Calculated properties

When interstitial C near the interface of amorphous Al2O3 on amorphous InGaZnO4 (0.8 Å into the amorphous InGaZnO4 from interface 1, bonded to 1 Ga + 1 O at charge +2) is calculated with HSE (remark: one site in one model; shallow levels aren't counted), the equilibrium charge state over the entire bandgap of amorphous InGaZnO4 is 2 e.
We ran RPBE on a single Cu adatom at an A step (with a square microfacet) of Ag(111) and found that its adsorption energy difference between the foot of the step and the terrace (step minus terrace, negative if the step is favored) is -0.453 eV.
We ran r2SCAN with half a core hole on the O atom (of those within 4 Å) whose 1s level changes most at an O vacancy (charge 0) in amorphous In-Ga-Zn oxide (In:Ga:Zn = 2:3:1) (remark: such values missed their lab check; a learned potential made the glass; some sites may ionize in a larger cell; some sites include a lasting rearrangement of the glass) and found that its onset energy E_onset of the O K absorption edge at 0.25 Mb (average of 32 site values, 1 eV broadening, calibrated against the measured ZnO peak) is 531.68 eV, its O K-edge onset (σ = 0.25 Mb, 1 eV broadening, calibrated to expt. ZnO peak, min. of 32 sites) is 530.29 eV, its highest O K-edge XAS onset energy among 32 sites (at a cross section of 0.25 Mb, broadened by 1 eV, aligned to the experimental ZnO peak) is 533.30 eV, its 1σ spread in the O K-edge onset energy across 32 sites is 0.70 eV, its O K-edge absorption onset averaged over the 6 sites bonded to 2 In and 1 Ga (0.25 Mb threshold, 1 eV broadening, calibrated to the measured ZnO peak) is 531.33 eV and its mean O K-edge absorption onset over the 3 sites bonded to 2 In, 1 Ga and 1 Zn (cross-section threshold 0.25 Mb, 1 eV broadening, calibrated to the measured ZnO peak) is 532.08 eV.
When an atom of chlorine bound to the silicon-terminated (110) face of Mo3Si already covered with 3.7 PF3 units per square nanometer (1.35 nm² surface supercell) is calculated with rev-vdW-DF2, the shortest Cl–Si bond length between adsorbate and surface is 2.24 Å and the shortest Cl–Mo bond length between adsorbate and surface is 2.63 Å.
When Ga on Hf's site next to N on O's site in HfZrO4 (space group Pc) (polar orthorhombic phase, Hf and Zr in alternate (001) planes, charge +3, at a 3-fold site of O, C1 symmetry, local vibrational mode: the 2nd highest of 2 found about its light atoms, an asymmetric O-N-O stretch) is calculated with r²SCAN (remark: its lab check passed, but had no case like this; further local modes may be missing), the harmonic vibrational wavenumber is 986 cm^-1, the localised-mode wavenumber in the harmonic approximation for ¹⁵N rather than ¹⁴N on the defect's N site is 966 cm^-1 and the harmonic vibrational frequency with ¹⁸O substituted for ¹⁶O at an O site 1.36 Å from the defect N atom is 972 cm^-1.
We ran r2SCAN on r2SCAN+rVV10 geometries on a Pca2_1 Hf0.5Zr0.5O2 (100) slab in vacuum (6 cation layers) (polar axis c, Hf and Zr in alternate planes, 1×2 cell, bare, doped with 1 Ta for Hf and 1 N for O per 51 Å² cell, dopants in the outermost cation layer at the face with the lower vacuum level before doping) (remark: the same calculation in r2SCAN+rVV10 missed its lab check; the doped film is only metastable; the doped film is only metastable with the dopants in the middle) and found that its Ta segregation energy relative to the central layer of the film, negative for favorable segregation is -0.694 eV per Ta.
We ran DD-r2SCAN on interstitial Pt in α-Al2O3 (space group R-3c) (net spin 1 μB at charge -1 and 0 μB at charge -2, in a metastable form at charge -1) (remark: one charge is never the lowest (negative U)) and found that its generalised configuration coordinate offset ΔQ between the -1 and -2 charge states is 5.82 amu^½ Å and its largest atomic displacement between the -1 and -2 charge states is 0.76 Å.
We ran LDA on Ca/Mo co-doped tetragonal HfO2 (P42/nmc) with 3.12% Ca and 3.12% Mo on the cation sites (cell and ions relaxed to zero stress, single Hf30CaMoO64 SQS cell) (remark: the same calculation in r2SCAN+rVV10 missed its lab check) and found that its ΔE relative to the polar Pca2_1 phase is 40.0 meV per formula unit.
When C on the Si site next to a H interstitial defect in α-quartz silica (total magnetic moment 1 μB for q = 0 and 0 μB for q = -1, metastable configuration at q = -1) is calculated with HISS (remark: it has rearranged away from the named sites; one charge is never the lowest (negative U)), the generalised configuration coordinate offset ΔQ between the 0 and -1 charge states is 2.69 amu^½ Å and the largest atomic displacement between the 0 and -1 charge states is 0.45 Å.
We ran GGA-PBEsol on ZnS (wurtzite), Cd content 4.17% of cation sites (cell and ions relaxed to zero stress, single Zn46Cd2S48 SQS cell) (remark: not checked against measurements) and found that its electromechanical coupling coefficient k_t² is 0.3 %.
We ran HSE on a Hf atom (bonded to 7 O at 1.93 to 2.40 Å; bonded to the added O; 3.9 Å into the amorphous HfO2 from the interface) at interstitial O (charge +1; spin moment 1 μB; 4.2 Å into the amorphous HfO2 from the interface) in a stack of all-amorphous HfO2-on-InGaZnO4 stack (remark: one small model of the interface; includes a wider rearrangement of the stack; atoms move off their sites) and found that its ground-state Hf partial charge from intrinsic atomic orbitals is 1.56 e.
We ran HSE on Mg on In's site next to W on In's site in bixbyite In2O3 (space group Ia-3) (in its lowest form at each charge) (remark: not checked against measurements) and found that its lowest diagonal component of the elastic dipole tensor in its principal axes, for charge state +2 and a Fermi level at the valence band edge (positive if it swells the crystal) is -6.8 eV, its intermediate principal double-force moment of the defect (elastic dipole, positive = expansive), charge +2, Fermi level at the top of the valence band is -6.1 eV and its highest principal component of the elastic dipole tensor, P_max (charge state +2, Fermi level at the valence band maximum, positive for expansion of the host) is -5.2 eV.